When a neutral Al vacancy in a sheet of magnesium tetrahydroaluminate (MgAl2H8) (44-atom cell) is calculated with HSE06@PBE, the calculated widest gap near the Fermi level is 2.841 eV, the calculated gap between filled and empty levels is 2.841 eV, the net spin moment of the cell is 3 μB and the largest spin moment on one atom is 0.258 μB.
Experiment gives undoped ZnSe (F-43m) a band gap of 2.6 eV (0 K). We ran WC on In substituting for Zn in ZnSe (I-4m2) (under -1% of biaxial strain in the (001) plane, 25% In) and found that its calculated widest gap near the Fermi level is 0.273 eV and its calculated gap between filled and empty levels is 0.000 eV.